Simulation summary

According to r²SCAN, an arsenic-on-silicon substitution (As_{Si}) in nickel disilicide (NiSi₂) (Fm3̄m, cubic) (remark: not checked against measurements) has a defect relaxation volume of 5.8 Å^3, a biaxial strain coefficient of the formation energy, (001) plane, tensile strain positive of -36 meV/% and a formation energy change per unit tensile strain under [100] uniaxial stress of -11 meV/%.

At the r²SCAN level, a fluorine-on-oxygen substitution next to a carbon-on-oxygen substitution (F_{O}–C_{O}) in hafnium dioxide (HfO₂) (Pca2₁, orthorhombic) (most stable configuration of each charge state) (remark: not checked against measurements) shows a relaxation volume in charge state +1 with the Fermi level at the valence band maximum of 6.9 Å^3, a V_rel (q = +1, E_F = CBM) of 8.7 Å^3, a dE_f/dε_∥ ((001) biaxial strain, tension positive, charge state +1, E_F = E_VBM) of -87 meV/% and a strain derivative of the defect formation energy under uniaxial tension along [100], charge state +1, Fermi level at the VBM of 26 meV/%.

At the HSE06 level, a vacancy of Zn next to a vacancy of Zn in zinc-blende ZnS (F-43m) (in its lowest form at each charge) (remark: not checked against measurements) shows a relaxation volume in charge state -2 with the Fermi level at the valence band maximum of -7.8 Å^3, a V_rel (q = -2, E_F = CBM) of -28.0 Å^3, a biaxial strain coefficient of the defect formation energy ((001) plane, tensile positive), lowest value over all orientations, charge state -2, Fermi energy at the valence-band edge of -1 meV/%, an upper bound over defect orientations of the formation energy change per unit tensile biaxial strain in the (001) plane, charge -2, Fermi level at VBM of 92 meV/%, a strain sensitivity of the defect formation energy under [110] uniaxial tensile stress, signed minimum over orientations (q = -2, Fermi level at VBM) of -5 meV/% and a maximum strain derivative of the defect formation energy over orientations, uniaxial tension along [110], charge state -2, Fermi level at the VBM of 77 meV/%.

According to HSE06, interstitial copper next to a substitutional zinc dopant (Cuᵢ–Zn_{Si}) in elemental silicon (Si) (most stable configuration of each charge state) has a relaxation volume in charge state -1 with the Fermi level at the valence band maximum of 7.7 Å^3, a V_rel (q = -1, E_F = CBM) of 10.5 Å^3, a dE_f/dε_∥ ((001) biaxial strain, tension positive, charge state -1, E_F = E_VBM) of -59 meV/%, a strain sensitivity of the defect formation energy under [110] uniaxial tensile stress, signed minimum over orientations (q = -1, Fermi level at VBM) of -38 meV/% and a maximum strain derivative of the defect formation energy over orientations, uniaxial tension along [110], charge state -1, Fermi level at the VBM of -17 meV/%.